With LAK on r²SCAN geometries, we obtain for substitutionally Al-doped w-CdS (P6_3mc), Al on 6.25% of the Cd sites, 1.2×10²¹ cm⁻³ (periodic dopant array, charge state q = 0, cell fixed to the undoped r2SCAN+rVV10 lattice, no SOC) (remark: not checked against measurements) an E_V(doped) − E_V(undoped) with the host cores aligned of -0.057 eV, an unfolded weight at the valence band edge E_v of 80 %, an Al contribution to the valence band maximum of 0.1 %, a dopant-induced CB edge shift (host-core reference) of -0.137 eV, a spectral weight P_Km(k) of the conduction band edge state of 96 % and an Al share of the CB edge of 3.6 %. Calculations on Si-substituted α-Ga2O3 (R-3c) ([Si] = 2.6×10²¹ cm⁻³, 6.25% of Ga sites) (periodic dopants in charge state q = 0, undoped lattice parameters from r2SCAN, w/o SOC) with TASK on r²SCAN geometries (remark: not checked against measurements) yield an E_V(doped) − E_V(undoped) with the host cores aligned of -0.027 eV, an unfolded weight at the valence band edge E_v of 91 %, a Si contribution to the valence band maximum of 0.1 %, a dopant-induced CB edge shift (host-core reference) of -0.189 eV, a spectral weight P_Km(k) of the conduction band edge state of 99 % and a Si share of the CB edge of 1.8 %. Calculations on GaP (F-43m) with Te replacing 3.12% of the P atoms (7.7×10²⁰ cm⁻³) (periodic dopants in charge state q = 0, undoped lattice parameters from r2SCAN, w/o SOC) with HSE06 on r²SCAN geometries (remark: not checked against measurements) yield an E_V(doped) − E_V(undoped) with the host cores aligned of -0.028 eV, an unfolded weight at the valence band edge E_v of 99 %, a Te contribution to the valence band maximum of 3.6 %, a dopant-induced CB edge shift (host-core reference) of -0.097 eV, a spectral weight P_Km(k) of the conduction band edge state of 90 % and a Te share of the CB edge of 3.0 %. With LAK on r²SCAN geometries, we obtain for Zn2SnO4 (P4122) with Ce on 25% of the Sn sites (3.1×10²¹ cm⁻³) (periodic array of neutral dopants, at the undoped r2SCAN lattice, no spin-orbit coupling) (remark: not checked against measurements) an E_V(doped) − E_V(undoped) with the host cores aligned of 0.000 eV, an unfolded weight at the valence band edge E_v of 94 %, a Ce contribution to the valence band maximum of 0.9 %, a dopant-induced CB edge shift (host-core reference) of 0.330 eV, a spectral weight P_Km(k) of the conduction band edge state of 68 % and a Ce share of the CB edge of 15 %. With HSE06 on r²SCAN geometries, we obtain for MgZnO2 (Pmc21) with Ga on 6.25% of the Zn sites (1.3×10²¹ cm⁻³) (ordered alloy, periodic array of neutral dopants, at the undoped r2SCAN lattice, no spin-orbit coupling) (remark: not checked against measurements) an E_V(doped) − E_V(undoped) with the host cores aligned of -0.044 eV, an unfolded weight at the valence band edge E_v of 92 %, a Ga contribution to the valence band maximum of 0.1 %, a dopant-induced CB edge shift (host-core reference) of -0.257 eV, a spectral weight P_Km(k) of the conduction band edge state of 99 % and a Ga share of the CB edge of 3.7 %. Calculations on InSb (F-43m) with Ca replacing 3.12% of the In atoms (4.5×10²⁰ cm⁻³) (periodic dopant array, charge state q = 0, cell fixed to the undoped r2SCAN+rVV10 lattice, no SOC) with TASK on r²SCAN geometries (remark: not checked against measurements) yield an E_V(doped) − E_V(undoped) with the host cores aligned of 0.020 eV, an unfolded weight at the valence band edge E_v of 97 %, a Ca contribution to the valence band maximum of 1.2 %, a dopant-induced CB edge shift (host-core reference) of 0.115 eV, a spectral weight P_Km(k) of the conduction band edge state of 89 % and a Ca share of the CB edge of 0.1 %. With r2SCAN, we obtain for bulk AlP (F-43m) in which Te substitutes for 6.25% of the P (N_Te = 1.5×10²¹ cm⁻³) (periodic dopants in charge state q = 0, undoped lattice parameters from r2SCAN, w/o SOC) (remark: not checked against measurements) an E_V(doped) − E_V(undoped) with the host cores aligned of -0.072 eV, an unfolded weight at the valence band edge E_v of 99 %, a Te contribution to the valence band maximum of 8.1 %, a dopant-induced CB edge shift (host-core reference) of -0.101 eV, a spectral weight P_Km(k) of the conduction band edge state of 99 % and a Te share of the CB edge of 4.1 %. Calculations on Zn2SnO4 (P4122) doped to 1.5×10²¹ cm⁻³ with Ga on the Zn sublattice (6.25% of sites) (uncharged dopants in a regular array, each next to 6 oxygen atoms, r2SCAN lattice as before doping, point symmetry 2 at the dopant, SOC ignored) with r2SCAN (remark: not checked against measurements; another form is close in energy, and other methods may prefer it) yield an E_V(doped) − E_V(undoped) with the host cores aligned of -0.086 eV, an unfolded weight at the valence band edge E_v of 92 %, a Ga contribution to the valence band maximum of 0.2 %, a dopant-induced CB edge shift (host-core reference) of -0.129 eV, a spectral weight P_Km(k) of the conduction band edge state of 99 % and a Ga share of the CB edge of 2.5 %. With HSE06 on r²SCAN geometries, we obtain for InSb (F-43m) with S replacing 6.25% of the Sb atoms (9.0×10²⁰ cm⁻³) (periodic dopant array, charge state q = 0, cell fixed to the undoped r2SCAN+rVV10 lattice, no SOC) (remark: not checked against measurements) an E_V(doped) − E_V(undoped) with the host cores aligned of -0.137 eV, an unfolded weight at the valence band edge E_v of 91 %, a S contribution to the valence band maximum of 1.6 %, a dopant-induced CB edge shift (host-core reference) of -0.400 eV, a spectral weight P_Km(k) of the conduction band edge state of 89 % and a S share of the CB edge of 3.1 %. With HSE06 on r²SCAN geometries, we obtain for AlAs (F-43m) with Ge replacing 3.12% of the As atoms (6.8×10²⁰ cm⁻³) (periodic dopants in charge state q = 0, undoped lattice parameters from r2SCAN, w/o SOC) (remark: not checked against measurements) an E_V(doped) − E_V(undoped) with the host cores aligned of 0.199 eV, an unfolded weight at the valence band edge E_v of 75 %, a Ge contribution to the valence band maximum of 14 %, a dopant-induced CB edge shift (host-core reference) of 0.036 eV, a spectral weight P_Km(k) of the conduction band edge state of 99 % and a Ge share of the CB edge of 1.1 %. Calculations on crystalline Si3Ge (P-4m2) with 7.5×10²⁰ cm⁻³ of Tl impurities at 2.08% Si-site occupancy (chemically ordered alloy, supercell of neutral dopants, mm2 dopant site with 2 Si and 2 Ge nearest neighbors, lattice constants from undoped r2SCAN, SOC not included) with HSE06 on r²SCAN geometries (remark: not checked against measurements; another form is close in energy, and other methods may prefer it) yield an E_V(doped) − E_V(undoped) with the host cores aligned of 0.236 eV, an unfolded weight at the valence band edge E_v of 85 %, a Tl contribution to the valence band maximum of 6.4 %, a dopant-induced CB edge shift (host-core reference) of 0.046 eV, a spectral weight P_Km(k) of the conduction band edge state of 96 % and a Tl share of the CB edge of 1.0 %. Calculations on InSb (F-43m) with Zn replacing 1.56% of the In atoms (2.3×10²⁰ cm⁻³) (periodic dopant array, charge state q = 0, cell fixed to the undoped r2SCAN+rVV10 lattice, no SOC) with LAK on r²SCAN geometries (remark: not checked against measurements) yield an E_V(doped) − E_V(undoped) with the host cores aligned of 0.028 eV, an unfolded weight at the valence band edge E_v of 99 %, a Zn contribution to the valence band maximum of 0.5 %, a dopant-induced CB edge shift (host-core reference) of 0.021 eV, a spectral weight P_Km(k) of the conduction band edge state of 100 % and a Zn share of the CB edge of 0.5 %. Calculations on O-substituted 2H-MoS2 (P63/mmc, 1% of S replaced, N_O = 3.7×10²⁰ cm⁻³) (bulk layered structure, periodically repeated neutral impurities, r2SCAN+rVV10 lattice of the pure host, spin-orbit coupling not included) with TASK on r²SCAN+rVV10 geometries (remark: not checked against measurements) yield an E_V(doped) − E_V(undoped) with the host cores aligned of 0.012 eV, an unfolded weight at the valence band edge E_v of 99 %, an O contribution to the valence band maximum of 0.5 %, a dopant-induced CB edge shift (host-core reference) of 0.013 eV, a spectral weight P_Km(k) of the conduction band edge state of 98 % and an O share of the CB edge of 0.2 %. Calculations on Cl-substituted Zn2SnO4 (P4122) (1.56% O-site substitution, [Cl] = 7.7×10²⁰ cm⁻³) (periodic array of neutral dopants, site beside 3 Zn and 1 Sn, at the undoped r2SCAN lattice, no spin-orbit coupling) with r2SCAN (remark: not checked against measurements) yield an E_V(doped) − E_V(undoped) with the host cores aligned of -0.025 eV, an unfolded weight at the valence band edge E_v of 96 %, a Cl contribution to the valence band maximum of 0.2 %, a dopant-induced CB edge shift (host-core reference) of -0.008 eV, a spectral weight P_Km(k) of the conduction band edge state of 99 % and a Cl share of the CB edge of 0.8 %. Calculations on wz-CdS (P6_3mc) with 1.39% Ga substitution on the Cd sublattice, 2.8×10²⁰ cm⁻³ (periodic dopant array, charge state q = 0, cell fixed to the undoped r2SCAN+rVV10 lattice, no SOC) with TASK on r²SCAN geometries (remark: not checked against measurements) yield an E_V(doped) − E_V(undoped) with the host cores aligned of -0.024 eV, an unfolded weight at the valence band edge E_v of 98 %, a Ga contribution to the valence band maximum of 0.0 %, a dopant-induced CB edge shift (host-core reference) of -0.085 eV, a spectral weight P_Km(k) of the conduction band edge state of 96 % and a Ga share of the CB edge of 3.1 %. With LAK on r²SCAN geometries, we obtain for Sn-doped cubic SrTiO3 (Pm-3m) with 3.7% of the Ti sites substituted (6.2×10²⁰ cm⁻³) (periodic dopants in charge state q = 0, undoped lattice parameters from r2SCAN, w/o SOC) (remark: not checked against measurements; forms that distort the whole host were lower) an E_V(doped) − E_V(undoped) with the host cores aligned of -0.015 eV, an unfolded weight at the valence band edge E_v of 100 %, a Sn contribution to the valence band maximum of 0.0 %, a dopant-induced CB edge shift (host-core reference) of 0.028 eV, a spectral weight P_Km(k) of the conduction band edge state of 82 % and a Sn share of the CB edge of 0.0 %. With r2SCAN, we obtain for InAs (F-43m) with Ti replacing 3.12% of the In atoms (5.6×10²⁰ cm⁻³) (q = 0 dopants in a periodic supercell, undoped-host r2SCAN+rVV10 lattice parameters, -42m site symmetry, scalar-relativistic) (remark: not checked against measurements; another form is close in energy, and other methods may prefer it) an E_V(doped) − E_V(undoped) with the host cores aligned of -0.099 eV, an unfolded weight at the valence band edge E_v of 89 %, a Ti contribution to the valence band maximum of 4.0 %, a VBM spin splitting (minority − majority) of 0.014 eV, a dopant-induced CB edge shift (host-core reference) of 0.097 eV and a spectral weight P_Km(k) of the conduction band edge state of 96 %. Calculations on Zn2SnO4 (P4122) doped to 1.5×10²¹ cm⁻³ with H on the O sublattice (3.12% of sites) (neutral dopants in a periodic supercell, site with 3 Zn and 1 Sn neighbours, lattice fixed at the undoped host's r2SCAN values, site symmetry 1, without spin-orbit coupling) with r2SCAN (remark: not checked against measurements) yield an E_V(doped) − E_V(undoped) with the host cores aligned of -0.042 eV, an unfolded weight at the valence band edge E_v of 88 %, a H contribution to the valence band maximum of 0.0 %, a dopant-induced CB edge shift (host-core reference) of 0.243 eV, a spectral weight P_Km(k) of the conduction band edge state of 92 % and a H share of the CB edge of 3.0 %. Calculations on bulk AlSb (F-43m) in which Se substitutes for 6.25% of the Sb (N_Se = 1.1×10²¹ cm⁻³) (periodic dopant array, charge state q = 0, cell fixed to the undoped r2SCAN+rVV10 lattice, no SOC) with r2SCAN (remark: not checked against measurements) yield an E_V(doped) − E_V(undoped) with the host cores aligned of -0.104 eV, an unfolded weight at the valence band edge E_v of 93 %, a Se contribution to the valence band maximum of 1.5 %, a dopant-induced CB edge shift (host-core reference) of -0.143 eV, a spectral weight P_Km(k) of the conduction band edge state of 63 % and a Se share of the CB edge of 9.9 %. Calculations on Si3Ge (P-4m2) containing 1.5×10²¹ Pb atoms/cm³ in place of 4.17% of the Si atoms (chemically ordered alloy, supercell of neutral dopants, mm2 dopant site with 2 Si and 2 Ge nearest neighbors, lattice constants from undoped r2SCAN, SOC not included) with LAK on r²SCAN geometries (remark: not checked against measurements; another form is close in energy, and other methods may prefer it) yield an E_V(doped) − E_V(undoped) with the host cores aligned of 0.134 eV, an unfolded weight at the valence band edge E_v of 91 %, a Pb contribution to the valence band maximum of 8.3 %, a dopant-induced CB edge shift (host-core reference) of 0.013 eV, a spectral weight P_Km(k) of the conduction band edge state of 96 % and a Pb share of the CB edge of 2.0 %. Calculations on BAs (F-43m) with Be replacing 1.56% of the B atoms (5.7×10²⁰ cm⁻³) (periodic dopants in charge state q = 0, undoped lattice parameters from r2SCAN, w/o SOC) with LAK on r²SCAN geometries (remark: not checked against measurements) yield an E_V(doped) − E_V(undoped) with the host cores aligned of 0.090 eV, an unfolded weight at the valence band edge E_v of 96 %, a Be contribution to the valence band maximum of 1.8 %, a dopant-induced CB edge shift (host-core reference) of 0.040 eV, a spectral weight P_Km(k) of the conduction band edge state of 99 % and a Be share of the CB edge of 0.4 %. Calculations on SiGe (F-43m) with S on 1.56% of the Si sites (3.7×10²⁰ cm⁻³) (ordered alloy, periodic array of neutral dopants, at the undoped r2SCAN lattice, site symmetry -43m, no spin-orbit coupling) with LAK on r²SCAN geometries (remark: not checked against measurements; another form is close in energy, and other methods may prefer it; its carriers are neither clearly free nor bound) yield an E_V(doped) − E_V(undoped) with the host cores aligned of -0.046 eV, an unfolded weight at the valence band edge E_v of 97 % and a S contribution to the valence band maximum of 0.7 %. With r2SCAN, we obtain for SnO2 (P42/mnm) heavily doped with Mn to 1.1×10²¹ cm⁻³ (4.17% substitution of Sn) (periodic dopants in charge state q = 0, undoped lattice parameters from r2SCAN, w/o SOC) (remark: not checked against measurements) an E_V(doped) − E_V(undoped) with the host cores aligned of 0.067 eV, an unfolded weight at the valence band edge E_v of 95 %, a Mn contribution to the valence band maximum of 0.0 %, a VBM spin splitting (minority − majority) of 0.033 eV, a dopant-induced CB edge shift (host-core reference) of 0.102 eV and a spectral weight P_Km(k) of the conduction band edge state of 93 %. Calculations on MgZnO2 (space group 26, Pmc2₁) with an Hf concentration of 6.6×10²⁰ cm⁻³ on Zn sites (3.12% of them) (neutral dopants arranged periodically in an ordered alloy, fixed undoped r2SCAN cell, without spin-orbit interaction) with LAK on r²SCAN geometries (remark: not checked against measurements) yield an E_V(doped) − E_V(undoped) with the host cores aligned of -0.016 eV, an unfolded weight at the valence band edge E_v of 89 % and a Hf contribution to the valence band maximum of 0.0 %. With LAK on r²SCAN geometries, we obtain for Zn2SnO4 (P4122) doped to 1.5×10²¹ cm⁻³ with Si on the Zn sublattice (6.25% of sites) (uncharged dopants in a regular array, each next to 4 oxygen atoms, r2SCAN lattice as before doping, point symmetry 2 at the dopant, SOC ignored) (remark: not checked against measurements; another form is close in energy, and other methods may prefer it) an E_V(doped) − E_V(undoped) with the host cores aligned of -0.073 eV, an unfolded weight at the valence band edge E_v of 86 %, a Si contribution to the valence band maximum of 0.0 %, a dopant-induced CB edge shift (host-core reference) of -0.205 eV, a spectral weight P_Km(k) of the conduction band edge state of 96 % and a Si share of the CB edge of 1.5 %.